DFT results

| compound | system | theory | remark | shortest nonbonded distance from adsorbate F to surface Ta [Å] | largest change in C-F bond length on adsorption [Å] |
|---|---|---|---|---|---|
| CF<sub>4</sub> on Ta-ended bare θ-TaN(0001) | molecularly adsorbed at 1.12 per nm² | r2SCAN+rVV10 | the surface is metastable, as it has a lower form | 3.59 | -0.002 |